Simulation summary

Compound; Symmetry; Method; Zero-frequency electronic refractive index; High-frequency dielectric constant ε∞; Refractive index at 589 nm; Long-wavelength birefringence; Birefringence at 589 nm; Vd
KNaTeBr6; P312; r2SCAN+rVV10 shifted to the HSE06 gap; 2.09; 4.37; 2.27; 0.004; 0.013; 7.1